| Crystal | Space group | System | Functional | Remark | Result |
|---|---|---|---|---|---|
| TiCo₃B₂ | P6/mmm | - | DFT-PBEsol | - | volume per atom 9.5 A^3/atom |
| Ca₂OsBiO₆ | R3̄ | - | DFT (r2SCAN) | - | G_VRH 56.57 GPa; VRH Young's modulus 148.9 GPa; stiffness matrix element C11 248.4 GPa; stiffness matrix element C12 123.1 GPa; stiffness matrix element C13 84.67 GPa; stiffness matrix element C33 170.9 GPa |
| URhSb | F4̄3m | - | hybrid DFT (HSE06) | - | DOS near EF (about ±0.2 eV) 1.292 states/eV per atom; spin polarization near EF 94.57 %; maximum local spin moment 2.058 Bohr magnetons |
| Sc₃CAs | Cmcm | - | DFT (r2SCAN) | - | volume per atom 17.3 A^3/atom |
| β-trilithium nitride | - | [112̄0]–[11̄00] shear strain: +3% | BLYP | - | directionally averaged hole effective mass (harmonic mean) 1.019 m0; strain energy per atom 0.809 meV atom⁻¹; shearing stress 0.865 GPa |
| Sc₂V₃Rh | R3̄m | - | hybrid DFT (HSE06) | - | E_f -0.22 eV atom⁻¹ |
| TlRbSn2O3 | R-3m | - | DFT (LDA) | - | effective mass of electrons 0.43 m0 |
| LiZrRhGe | F-43m | - | DFT (r2SCAN) | without LO-TO splitting | highest optical phonon frequency at Γ 402 cm^-1 |